First-principles data

At the HSE06 level, a C DB backed by three Si atoms near the 4H-SiC(0001)/Al<sub>2</sub>O<sub>3</sub> interface (0.9 Å into the 4H-SiC from interface 2, the C face, (000-1), of 4H-SiC against Al2O3, total charge +1, reaction: among the atoms of C-H + H in a bond of the channel, a step that breaks C-Si, C-H and Al-H and forms C-H and C-Al) (remark: one path at one site in one model; a more direct path may be much lower; the products have a lower arrangement; this method missed its lab check) shows an energy of the transition state relative to the final state of 0.56 eV.

At the HISS level, host O atom near the interface of a-SiO<sub>2</sub> on a-InGaZnO<sub>4</sub> (3.3 Å into the amorphous InGaZnO4 from interface 1, total charge +1, reaction: O-H → H on another O, sought towards the channel's middle) (remark: one path at one site in one model; may include a change elsewhere in the stack; the products have a lower arrangement; not checked against measurements) shows an energy of the transition state relative to the final state of 0.57 eV and a ΔE<sub>rxn</sub> of -0.29 eV.

According to RPBE//r2SCAN+rVV10, the reaction Sb (second layer) + Si (top layer) → Sb (top layer) + Si (second layer) (direct exchange between the top two layers; the two bonded atoms swap places directly, with no adatom or vacancy to help) on clean Si(001)-2×1 at an in-plane strain of +1.5% (2.44 nm² simulation cell) (remark: not checked against measurements; a bare dimer is flat rather than buckled in some state; a structure isn't fully relaxed; its electronic state is in doubt; on this stretched face a flat dimer may be lower) has an E<sub>a</sub>,rev (from an intermediate) of 1.78 eV.

According to r²SCAN, Ge_2Si≡Ge• near SiO<sub>2</sub> on relaxed Si<sub>0.25</sub>Ge<sub>0.75</sub>(001) (0.5 Å into the Si0.25Ge0.75 from interface 2, total charge +1, reaction: Ge-H + H in a bond of the channel → bare Ge + H2) (remark: one path at one site in one model; the same calculation in HSE06 missed its lab check) has an energy of the transition state relative to the final state of 0.82 eV.